Computed values

At the DFT-r2SCAN level, Ca5Ir19P12 (calcium iridium phosphide) (P-62m) shows a real part of the dielectric function at 633 nm of 9.9 and an imaginary permittivity ε″ at 633 nm of 16. According to DFT-r2SCAN, the La-Ni-Ga compound La8NiGa2 (C2/m) has a real part of the dielectric function at 633 nm of -7.5 and an imaginary permittivity ε″ at 633 nm of 27. At the DFT-r2SCAN level, the Ca-Ir-Zn compound Ca4IrZn (C2/c) shows a real part of the dielectric function at 633 nm of -8.0 and an imaginary permittivity ε″ at 633 nm of 11. At the r2SCAN+rVV10 level, Mn2Te2Se (R-3m) shows a real part of the dielectric function at 633 nm of -0.45 and an imaginary permittivity ε″ at 633 nm of 10. At the DFT-r2SCAN level, Sr2AgAl4Ge3 (P-4m2) shows a real part of the dielectric function at 633 nm of 0.64 and an imaginary permittivity ε″ at 633 nm of 18. At the DFT-r2SCAN level, Ti5Si3C (P63/mcm) shows a real part of the dielectric function at 633 nm of 7.4 and an imaginary permittivity ε″ at 633 nm of 21. At the DFT-r2SCAN level, La3NiPd2 (P21/m) shows a real part of the dielectric function at 633 nm of -3.2 and an imaginary permittivity ε″ at 633 nm of 20. At the r2SCAN+U+rVV10 level, TlVF2 (thallium vanadium fluoride) (R-3m) shows a real part of the dielectric function at 633 nm of -5.4 and an imaginary permittivity ε″ at 633 nm of 3.6.